Calculated properties

r²SCAN + Boltzmann transport with a constant relaxation time run on triclinic IrTe2 [P-1], r2SCAN structure, axes a < b < c (remark: this method missed its lab check on Hall coefficients for a constant mean free path; without dispersion, so weakly bound layers or chains may lie too far apart; the mean Hall coefficient's sign depends on the scattering that is assumed; so anisotropic that a polycrystal's value can lie far from the mean) finished: ordinary Hall effect (OHE) coefficient averaged over orientations at 295 K (weak field, negative for electrons) = -0.114 ×10⁻¹⁰ m³/C